Simulation summary

Q: What does a photovoltaic cell's simulation (drift-diffusion, with HSE06's gap and AMSET on r²SCAN's bands) give for Ag2MgSiTe4 (space group I-4) (light: sun, lifetime: 1, gap: HSE06, bands: semilocal)?
A: The solar-to-electric conversion efficiency is 16.7 %, the Voc under sunlight is 0.91 V, the short-circuit current density Jsc normalized to solar irradiance is 230 mA/W and the solar cell fill factor in sunlight is 80 %.